boron diselenide (P2$_{1}$/c, No. 14) by r2SCAN+rVV10 → B$_{0}$ 16 GPa
Ba2Al3O6F (P-1) by DFT-r2SCAN → B$_{0}$ 82 GPa
CoPdTi$_{2}$ (P4/mmm, No. 123) by DFT-r2SCAN → B$_{0}$ 159 GPa
Cs$_{3}$PuO$_{4}$(OH)$_{2}$·H$_{2}$O (P2$_{1}$/c, No. 14) by DFT-r2SCAN → B$_{0}$ 26 GPa